| compound | symmetry | case | method | remark | result |
|---|---|---|---|---|---|
| gas-phase dissociation (CH2SiH2)2 → C2H7Si2 (SMILES [CH]1[SiH2]C[SiH2]1) + H | - | parent molecule: 1,3-disilacyclobutane | CCSD(T)//ωB97X-D3(BJ) | not checked against measurements | bond strength (BDE, 0 K) 4.18 eV |
| V2N | P-31m | dissolved W, rich limits set by the pure elements or spontaneous vacancies, ignoring other compounds | r²SCAN | not checked against measurements; this route is in doubt | equilibrium E_a for interstitial diffusion from the ground-state site, V-rich 7.03 eV; equilibrium E_a for interstitial diffusion from the ground-state site, N-rich 8.67 eV |
| Pt | Fm-3m | in shear on (111) along [11-2], other stresses relaxed | PBEsol | sensitive to the electronic smearing | true stress in shear at 1.4% strain 0.74 GPa; true stress in shear at 3.5% strain 1.50 GPa; true stress in shear at 4.4% strain 1.68 GPa; true stress in shear at 5.2% strain 1.76 GPa; true stress in shear at 5.8% strain 1.78 GPa; true stress in shear at 7% strain 1.71 GPa |
| dissociative electron capture by gaseous NbF₄Cl to give NbF₃Cl + F⁻ | - | - | PBE0-D3(BJ)//ωB97X-D3(BJ) | not checked against measurements | thermochemical onset at 0 K 1.77 eV |
| pristine Mo(110) | - | surface Mo atom (bonded to 10 Mo, and to N of the adsorbate; 0.1 Å above the adsorbate-free surface's top heavy atom; one of 2 alike) beside the adsorbed product of the step SiH3(NiPr2) → SiH3* + NiPr2*, at a coverage of 0.89/nm² | PBEsol ΔSCF on r2SCAN+rVV10 geometries | its lab check passed, but had no case like this; the product may have lower forms | molybdenum 3d5/2 electron binding energy below the Fermi level after calibration against a single experimental peak 227.79 eV; Mo 3d5/2 binding energy shift relative to the substrate peak -0.10 eV |
| gas-phase ion-pair formation e⁻ + Al(vinyl)3 → Al(vinyl)2⁺ + C2H3⁻ + e⁻ | - | - | r2SCAN-D4//ωB97X-D3(BJ) | not checked against measurements | thermochemical onset at 0 K 9.56 eV |
| non-crystalline In–Ga–Zn oxide with [In]:[Ga]:[Zn] = 4:2:3 | - | O atom (of a hydroxyl; neighbours In at 2.08 Å (which has 5 O), In at 2.10 Å (6 O); H at 1.013 Å; 1.01 Å from the defect) at interstitial H (charge -1; as a hydroxyl; nearest metals In at 2.6 Å, In at 2.7 Å, In at 2.8 Å, In at 2.8 Å and Zn at 3.1 Å) | HSE06 on r2SCAN geometries | such values missed their lab check; a learned potential made the glass; it may ionize in a larger cell; metals trap two of the electrons, and in HSE06 such forms are almost never as stable as charge +1; includes a lasting rearrangement of the glass | oxygen-17 quadrupolar coupling C_Q 5.98 MHz; asymmetry parameter of the nuclear quadrupole interaction 0.37 |
| Al4Ca | I4/mmm | 0.2 at.% excess Al | r2SCAN + transition-state theory with r2SCAN vibrations | this method missed its lab check on diffusion in compounds; a lower path may exist | activation energy for net-transport (non-tracer) diffusion of Al along the c axis at 300 °C 1.19 eV; log10 of the mass-transport (non-tracer) diffusion coefficient of Al along the c axis in cm²/s at 100 °C -18.2; log10 of the mass-transport (non-tracer) diffusion coefficient of Al along the c axis in cm²/s at 300 °C -12.6; log10 of the mass-transport (non-tracer) diffusion coefficient of Al along the c axis in cm²/s at 400 °C -11.1; Arrhenius pre-exponential term for net Al transport diffusivity along [001], not tracer diffusivity 0.007 cm²/s; ΔV* for Al diffusion ∥ c (net transport, not tracer) -0.12 atomic volumes |
| non-crystalline In–Ga–Zn oxide with [In]:[Ga]:[Zn] = 1:1:4 | - | Zn atom (bonded to 3 O; to 4 O without the defect; 3.74 Å from the defect) at interstitial H (charge -1; as a hydroxyl; nearest metals Ga at 2.5 Å, In at 2.5 Å, In at 2.6 Å, In at 2.7 Å and Zn at 2.8 Å) | r²SCAN | not checked against measurements; a learned potential made the glass; it may ionize in a larger cell; metals trap two of the electrons, and in HSE06 such forms are almost never as stable as charge +1; includes a lasting rearrangement of the glass; without the cell's charged background, about 0.2 eV higher per unit of positive charge; with the core hole its sign may differ | Zn 1s XPS binding energy shift (initial-state approximation) referenced to the mean of all Zn sites in the defect-free film 0.73 eV; initial-state Zn 1s core-level binding energy shift relative to the same atom in the defect-free structure 0.82 eV |
| an antiparallel bilayer of ZrSe2 sliding from AbC AcB to AbC BaC stacking | - | under a vertical pressure of 1 GPa, sites lettered from the bottom, anions in capitals | LDA | not checked against measurements; rough, as the gap is nearly or fully closed | electrostatic potential step change (top − bottom, in vacuum) -259.3 mV; switchable 2D polarisation (half the magnitude of the change in vertical dipole per unit area) 1.148 pC/m; energy barrier for interlayer sliding 17.74 meV per unit cell; sliding barrier per area ΔE/A 1.489 meV/Å^2; critical shear stress for interlayer sliding 351 MPa |
| asymmetric 30° (1̄ 5̄ 7)/(1 7̄ 5) GB in C54-phase TiSi₂ | - | axis convention a < b < c | PBEsol | not checked against measurements | grain boundary energy 1.52 J m-2 |
| missing O atom with N added, near the boundary of amorphous SiO₂ on amorphous InGaZnO₄ (model 2) | - | within non-crystalline InGaZnO₄, 2.3 Å from interface no. 1 | HSE06 | one site in one model; the defect moves or rebonds away from this site; an unsure charge correction; a lower structure may be missing; includes a wider rearrangement of the stack; not checked against measurements | ΔE_pass relative to N₂ molecules, E_F at mid-gap of a-InGaZnO₄ (negative = exothermic) 3.54 eV; ΔE of the reaction defect + NH₃ → passivated defect + 3/2 H₂ at E_F = midgap of amorphous InGaZnO₄ (ΔE < 0 exothermic) 4.65 eV |
| bilayer WSe₂ (0° twist, sliding from AbA BcB to AbA CaC) | - | strain: +2% biaxial, stacking order: bottom → top, anions: uppercase | r2SCAN+rVV10 | not checked against measurements | critical shear stress for interlayer sliding 416 MPa; 2D elastic tensor component C11 of one layer 114.7 N/m; 2D elastic tensor component C12 of one layer 23.4 N/m |
| non-crystalline In–Ga–Zn oxide with [In]:[Ga]:[Zn] = 5:1:6 | - | O atom (bonded to 1 In, 1 Ga and 2 Zn; 3.51 Å from the defect) at interstitial H (charge -1; as H on metal; nearest metals Ga at 1.6 Å, Ga at 2.4 Å, Zn at 2.4 Å, Zn at 2.9 Å and In at 3.2 Å) | r²SCAN | such values missed their lab check; a learned potential made the glass; usually not the lowest form at this charge | oxygen-17 quadrupolar coupling C_Q 1.61 MHz; asymmetry parameter of the nuclear quadrupole interaction 0.66 |
| neutral Cu atom interacting with a neutral Ag atom in vacuum | - | for the lowest-energy unrestricted determinant found | scalar-relativistic r2SCAN | - | ⟨S²⟩ at 1.3 Å 0.00; ⟨S²⟩ at 1.4 Å 0.00; ⟨S²⟩ at 1.5 Å 0.00; ⟨S²⟩ at 1.6 Å 0.00; ⟨S²⟩ at 1.8 Å 0.00; ⟨S²⟩ at 2 Å 0.00 |
| gas-phase reaction GeMe3(NHMe) → GeHMe3 + HN=CH2 | - | - | CCSD(T)//PBE0-D3(BJ) | not checked against measurements | ΔH(298 K) of reaction 113.9 kJ/mol |
| Si(001)-2×1 with H background coverage around the reaction site and one Sn atom just beneath that site | - | reaction SiHCl3(g) → SiHCl2* + Cl* (dissociative adsorption) at the two atoms of one dimer (bare Si and bare Si), lateral cell area of 2.36 nm² | HSE06-D3(BJ)//r2SCAN+rVV10 | r2SCAN+rVV10 missed its lab check on barriers | energy barrier measured from the adsorbed state 0.15 eV; transition state energy with respect to the isolated reactants -0.40 eV; E_a,rev 2.22 eV; overall activation energy, largest rise from any state to a later one 0.15 eV |
| H-passivated Si(001)-(2×1) | - | reaction H* + H* → H2(g) (recombinative desorption) at neighbouring atoms of two dimers in one row (Si-H and C-H), lateral cell area of 2.36 nm² | transition-state theory on HSE06-D3(BJ)//r2SCAN+rVV10 | r2SCAN+rVV10 missed its lab check on barriers | log10 of the rate coefficient for crossing the barrier, in s⁻¹, at 400 °C -9.4; log10 of the rate coefficient for crossing the barrier, in s⁻¹, at 600 °C -4.1; log10 of the rate coefficient for crossing the barrier, in s⁻¹, at 800 °C -0.8; log10 of the rate coefficient for crossing the barrier, in s⁻¹, at 1000 °C 1.5 |
| Ti grown pseudomorphically on Au(100) | - | - | r2SCAN+rVV10 | - | ε_xx = ε_yy relative to fcc (100) at equal atomic volume (positive = tension) 0.1 % |
| PF₃* on the Mo/N-terminated β-Mo₂N(001) surface | - | - | rev-vdW-DF2 | some starts fell apart, so it may be short-lived | minimum bond length from adsorbed-species fluorine to surface molybdenum 2.46 Å; minimum bond length from adsorbed-species phosphorus to surface molybdenum 2.31 Å; d_max(F-P) within the adsorbate 1.67 Å |
| initially clean rutile SnO₂(110) with 3.1 adsorbed HCl molecules per nm² | - | removal of one surface atom as H2O(g), A = 1.29 nm² per surface cell | r2SCAN+rVV10 | not checked against measurements; an upper bound; sensitive to the slab's thickness | E_removal (easiest site found, any ligands from the surface) 3.70 eV |
| Ti(CH₃CH(CH₃)O)3 adsorbed on the Al-terminated Al₃Ti(110) surface | - | - | rev-vdW-DF2 | this method missed its lab check | ΔE_f [Ti(s), CH₄(g), H₂O(g), H₂(g) reference] 0.61 eV |
| the gas-phase dissociative ionization e⁻ + Ta(NtBu)H → TaH⁺ + NtBu + 2 e⁻ | - | - | B2GP-PLYP-D3(BJ)//ωB97X-D3(BJ) | not checked against measurements; a ground state's spin is unsure; lacks the spin-orbit correction | thermochemical onset at 0 K 13.54 eV |
| N-doped Pca2₁ ZrO₂ with N substituting on 6.25% of the anion sublattice and compensating O vacancies on 3.12% of O sites | - | relaxed lattice, Zr₃₂O₅₈N₄ simulation cell | HSE06 | not checked against measurements; the polar phase is strongly distorted; a more distorted form of the stress-free polar phase is lower | isotropic aggregate bulk modulus, (K_V + K_R)/2 214 GPa; shear modulus (Voigt–Reuss–Hill average) 98 GPa |